Computed values

Formula	Space group	Method	Remark	Net moment [μB/atom]
Cs2PdC2	P-3m1	r2SCAN+rVV10	-	0.00
lead bromide iodide	Pnma	rev-vdW-DF2	-	0.00
YTiGeH	I4/mmm	r2SCAN	the magnetic order is undecided	0.20
MgGa2Te4	P-42m	r2SCAN+rVV10	-	0.00
Cs2Ca(SeO3)2	R-3m	r2SCAN+rVV10	-	0.00
Y2Os3Be	R-3m	PBEsol	-	0.00
Bi2SnO5	Cmc21	r2SCAN	-	0.00
KReN2	P63/mmc	r2SCAN	-	0.00
TaSbO4	P-1	r2SCAN	-	0.00
LuTaO4	I41/amd	r2SCAN	-	0.00
ScPtBe	Cmcm	r2SCAN	-	0.00
Li5Al7H4	R-3m	r2SCAN+rVV10	-	0.00